First-principles data

Formula, Symmetry, System, Functional, Remark, Result, experimental value
IrB, P-6m2, -, HSE06, -, average DOS within approximately ±0.2 eV of the Fermi level 0.288 states/eV per atom; mean magnitude of the group velocity on the Fermi surface 5.217 10⁵ m/s, -
Bi1 Ga2 Mn1 O8, Cmmm, in the unit cell of MnGa2SbO8, PBEsol+DMFT, -, max. long-lived d moment (PM state) 2.234 Bohr magnetons; largest equal-time local magnetic moment of any d shell 2.663 Bohr magnetons, -
Hg2 Mg1 S1 Se2, Cmc21, -, HSE12s, -, effective mass of electrons 0.13 m_e, -
Ni5 P1 Tl1, P4/mmm, -, PBEsol, -, bulk modulus B 189 GPa, -
Mo2IrAg2Pt3, Pmm2, -, PBEsol, -, average DOS within approximately ±0.2 eV of the Fermi level 0.926 states/eV per atom; modulus of rigidity (Hill average) 81.88 GPa; E_VRH 222.1 GPa; VRH Poisson's ratio 0.356; longitudinal wave speed cL in a polycrystal 4.754 km s⁻¹; transverse sound velocity vt of the polycrystalline aggregate 2.246 km s⁻¹, -
RbNa5As2, Immm, -, r2SCAN, -, cell volume per atom 31.8 A^3/atom, -
Ba2 Ga4 Li3 Pd1, P-4m2, -, r2SCAN, -, heat of formation -0.36 eV per atom, -
Sc5AgAu4, P4/mmm, -, PET-OMat-S (machine-learned potential), -, heat of formation -0.71 eV per atom, -
SiP, P63mc, -, SevenNet-0 (machine-learned potential), doubtful: it includes the strain energy of another functional's geometry, ΔE (vs. Cmc21 phase) 246.0 meV atom⁻¹, -
As1 U1, P63/mmc, -, LDA, -, lowest optical phonon frequency at Γ (imaginary shown as negative) 45.51 cm-1, -
H7 Sr1 Ta1, P21/m, at 3 gigapascals, LMBJ, -, theoretical band-gap energy 2.95 eV, -
Ir1 Ti3, Fm-3m, -, r2SCAN, not the ground state, bulk modulus B 167 GPa, -
Ag1 S3 Sn1 Tl1, Cmcm, +1.6% equibiaxial strain in (001), HSEsol, -, theoretical minimum direct band gap 1.012 eV; median energy of optical transitions 4.082 eV, -
Hf3 Pt5, Pbam, -, MVS, "doubtful: the average over energy may be far from the value at the Fermi level itself, and can even change the other way", average DOS within approximately ±0.4 eV of the Fermi level 0.458 states/eV per atom, -
C2H5N3O3, Cc, -, r²SCAN+rVV10, doubtful: it includes the strain energy of another functional's geometry, heat of formation -0.47 eV per atom, -
ordered Cu2GeTe0.5S0.5Se2, Cm, -1% equibiaxial strain in (010), HSE12, -, theoretical minimum direct band gap 1.294 eV, -
M-Nb2O5, I4/mmm, -2% uniaxial strain along [110], CHGNet 0.3.0 (machine-learned potential), -, E_strained − E_unstrained 4.044 meV atom⁻¹; σ_uniaxial (tensile > 0) -4.409 GPa, -
O2 Se1, Pmc21, -, HSE06+D3, -, strong-absorption onset (α = 10 μm⁻¹) 5.686 eV; power reflection coefficient at 589 nm 9.831 %; real part of the complex refractive index at 589 nm 1.914; imaginary refractive index (589 nm) 0.000; real part of the complex refractive index at 193 nm 2.406; imaginary refractive index (193 nm) 0.896, O2 Se1 (P42/mbc): refractive index 1.76 (at 589 nm)
C22H10Cl4N2, P-1, at 1.5 gigapascals, HSE06+D3, -, theoretical minimum direct band gap 2.064 eV, -
K1 O1 S2 V2, P4/mmm, +1.6% equibiaxial strain in (001), PBEsol+DMFT, -, max. long-lived d moment (PM state) 2.079 Bohr magnetons; largest equal-time local magnetic moment of any d shell 2.460 Bohr magnetons, -
C1 O2, P42/mnm, at 8 gigapascals, DSH, -, theoretical band-gap energy 11.27 eV, -
Ag1 Bi1 Co1 In1, Pmn21, uniaxially strained by -0.75% along [100], LDA, -, average DOS within approximately ±0.2 eV of the Fermi level 0.565 states/eV per atom; E_strained − E_unstrained 0.210 meV atom⁻¹; σ_uniaxial (tensile > 0) -0.384 GPa, -
As1 Ge1 Mg1 Sb1, C2, "C2 site ordering, fraction of unlike pairs = 67%", HSE06, -, theoretical band-gap energy 0.99 eV, -
Cs2 F6 Li1 Rh1, P-3m1, uniaxially strained by -1% along [11-20], HSE06, doubtful, effective mass of electrons 5.85 m_e, -
Ag1 Al6 Co6 Cu2, Fmmm, -, N12, -, average DOS within approximately ±0.4 eV of the Fermi level 0.750 states/eV per atom; spin polarization near the Fermi level -46.21 %; largest on-site spin moment 1.085 Bohr magnetons, -
BaCaCdSb2, Cmc21, +1% uniaxial strain along [100], HSE06, -, lattice parameter a 4.806 Å; cell length b 18.72 Å; lattice constant c 7.461 Å; crystallographic density Dx 5.277 g/cm3; mean nearest-neighbour (NN) spacing 3.081 Å; shortest Ca–neighbor distance in the first coordination shell 3.179 Å, -
Pt1 Se6 Sn1 Ti1, Cm, -, rev-vdW-DF2, -, effective mass of electrons 0.82 m_e, -
As4 C5, R3c, -, HSE06, -, theoretical minimum direct band gap 2.713 eV, -
Mo1 Pd3, R-3m, -, r2SCAN, -, average DOS within approximately ±0.2 eV of the Fermi level 1.034 states/eV per atom; mean magnitude of the group velocity on the Fermi surface 3.791 10⁵ m/s; modulus of rigidity (Hill average) 55.71 GPa; E_VRH 153.4 GPa; c11 299.0 GPa; c12 212.4 GPa, -
Sn1 Te3 Zn2, P-3m1, -, PBEsol, -, average DOS within approximately ±0.2 eV of the Fermi level 0.178 states/eV per atom; modulus of rigidity (Hill average) 26.43 GPa; E_VRH 68.92 GPa; c11 90.91 GPa; c12 39.29 GPa; c13 44.06 GPa, -
Mg2CdCo4O7, R3m, -, r2SCAN, -, cell volume per atom 12.3 A^3/atom, -
Al4 Co5, I4/mmm, in the unit cell of Fe4Co5, optB88-vdW, -, magnetic moment per atom 0.44 μB/atom, -